DFT results

| Formula | Space group | Case | Functional | Remark | Result |
|---|---|---|---|---|---|
| electron-impact cracking of (COF)<sub>2</sub> gas to OCFCO⁺ + F + 2e⁻ | - | parent molecule: oxalyl fluoride | CCSD(T)//ωB97X-D3(BJ) | - | thermodynamic threshold (T = 0 K) 13.63 eV |
| V_O defect in the interface region of a-Al<sub>2</sub>O<sub>3</sub> on a-SiO<sub>2</sub> | - | d = 5.2 Å into a-Al<sub>2</sub>O<sub>3</sub> from interface 1, 4 Al nearest neighbors, E<sub>F</sub> − E<sub>V</sub>(a-Al<sub>2</sub>O<sub>3</sub>) = 0, O<sub>2</sub>-molecule chemical potential | r2SCAN | one site in one model; a nearby site is lower; a lower state of another sort isn't counted; includes a wider rearrangement of the stack; a lower structure may be missing; not checked against measurements | formation energy (q = +2) 0.16 eV |
| tetragonal TiAl | P4/mmm | N trapped at a vacancy of Ti | r²SCAN+rVV10 on rescaled r²SCAN geometries | not checked against measurements; run without spin, though r2SCAN would give the crystal moments; a site further from the vacancy may bind it more | log10 of the vacancy-to-host-atom ratio at which half of the nitrogen is trapped at 100 °C -1.4; log10 of the vacancy-to-host-atom ratio at which half of the nitrogen is trapped at 400 °C -1.2; log10 of the vacancy-to-host-atom ratio at which half of the nitrogen is trapped at 800 °C -1.1 |
| gas-phase reaction CuEt → Cu + Et | - | - | a collision-limit estimate on ωB97M(2)//PBE0-D3(BJ) | not checked against measurements | log10(k∞,max/s⁻¹) at 200 °C -8.2; log10(k∞,max/s⁻¹) at 300 °C -3.9; log10(k∞,max/s⁻¹) at 400 °C -0.8 |
| gas-phase ion-pair dissociation e⁻ + PH<sub>2</sub>Br → PH<sub>2</sub>⁺ + Br⁻ + e⁻ | - | - | B2GP-PLYP-D3(BJ)//ωB97X-D3(BJ) | not checked against measurements | thermodynamic threshold (T = 0 K) 9.20 eV |
| second intermediate in the aqueous cleavage of the Si-F bond of Si(OH)3-F by water (helped by F⁻) | - | 3 further explicit waters, etchant at 1 mol/L, associative path; at this point: adduct | B3LYP-D4/C-PCM | - | internuclear distance of the scissile Si–F bond to the leaving group 1.753 Å |
| SiCl<sub>2</sub>F* → SiClF* + Cl* on Co/Si-terminated CoSi(100) | - | - | optB88-vdW//rev-vdW-DF2 | the same calculation in rev-vdW-DF2 missed its lab check; the top lies below the separated reactants or products | energy barrier for the surface reaction from the adsorbed initial state 0.16 eV |
| Ru2Si | Pnma | Ru vacancy | PBEsol | the same calculation in r2SCAN missed its lab check on diffusion in compounds | E<sub>f</sub>,eff (300 °C, stoichiometric composition) 1.65 eV |